Simulation summary

| Compound | Symmetry | System | Method | Remark | Theoretical band gap [eV] |
|---|---|---|---|---|---|
| GaInNSb | P4/mmm | - | PBEsol | - | 0.00 |
| Sb<sub>2</sub>STe<sub>2</sub> | Cm | under an applied pressure of 4.5 GPa | revTPSS | doubtful: the gap is so narrow that the bands may be crossed or inverted | 0.05 |